TaCu intermetallic (P4/nmm, tetragonal), (110) face, film thickness 7.9 Å by GGA-PBEsol → work function 4.51 eV
W₂Cr intermetallic, thin film exposing the (101) face, roughly 12 Å in thickness, a {310} face of the cubic parent, outermost tungsten substituted with manganese by r²SCAN (remark: doubtful) → work function 4.21 eV
Zr₅Fe₄Co intermetallic (P4/mmm, tetragonal), (110) face, film thickness 4.4 Å by r²SCAN → work function 3.68 eV
SrMg₂Pt intermetallic (Cmcm, orthorhombic), (001) face, film thickness 16.2 Å by v2-sregTM → work function 3.29 eV
Ti4AlSiN2 (P-6m2), (11-20) surface, 4.4 Å film by GGA-PBEsol → work function 3.45 eV
Sc4Au2AgGa (R-3m), (11-20) surface, 7.1 Å film by GGA-PBEsol → work function 3.83 eV
Rh₃Sn intermetallic (I4/mmm, tetragonal), (100) face, film thickness 5.9 Å by GGA-PBEsol → work function 4.80 eV
lanthanum cobalt copper oxide La₂CoCuO₆ (R-3, rhombohedral), (11-20) face, film thickness 5.5 Å by GGA-PBEsol → work function 5.15 eV
barium indium antimonide BaIn₄Sb₂ (C2/m, monoclinic), (010) face, film thickness 12.7 Å by GGA-PBEsol → work function 3.82 eV
SrPdNiZn (R3m), (11-20) surface, 4.3 Å film by HSE → work function 3.68 eV
Ni₂AgSn₄ intermetallic (R-3m, rhombohedral), (0001) face, film thickness 8.8 Å by HSE12s → work function 4.32 eV
HfPt3Pd4 (Immm), (010) surface, 6.0 Å film by r²SCAN+SOC → work function 4.85 eV
CaPtH4, (001) film, about 10 Å thick (on the ordered crystal's own axes), with Br for the outermost H by TM → work function 3.35 eV
tungsten titanium carbide WTi₃C₄ (I4/mmm, tetragonal), (100) face, film thickness 6.4 Å by r²SCAN+SOC → work function 3.76 eV
La2Pd2Ge, (100) film, about 11 Å thick (on the ordered crystal's own axes), with Y for the outermost La by rev-vdW-DF2 → work function 3.45 eV
CaMg₂Rh intermetallic (Pnma, orthorhombic), (010) face, film thickness 3.9 Å by HSE → work function 3.24 eV
SrMgPd intermetallic, thin film exposing the (100) face, t ≈ 8 Å, outermost Pd atoms replaced with Si by HISS → work function 3.66 eV
niobium nickel indium carbide Nb₄NiInC₂ (P-6m2, hexagonal), (11-20) face, film thickness 6.2 Å by BLYP → work function 2.88 eV
Bi₂AsS(11-20) (R-3m, rhombohedral), film thickness 4.0 Å by DFT-LDA (remark: doubtful) → work function 4.36 eV
lanthanum oxide LaO, thin film exposing the (110) face, t ≈ 10 Å, outermost La atoms replaced with Lu by GGA-PBEsol → work function 2.92 eV
Ag₂In₅Sn intermetallic (Cm, monoclinic), (010) face, film thickness 6.4 Å by HSE (remark: doubtful) → work function 4.11 eV
PdNi₇ intermetallic (R-3m, rhombohedral), (11-20) face, film thickness 6.3 Å by GGA-PBEsol → work function 4.68 eV
Sr₆ZnBi₂ intermetallic (P-62m, hexagonal), (10-10) face, film thickness 15.3 Å by GGA-PBEsol → work function 2.51 eV
Mg₃Au₂Zn₂ intermetallic (Cmmm, orthorhombic), (100) face, film thickness 10.1 Å by r²SCAN → work function 4.14 eV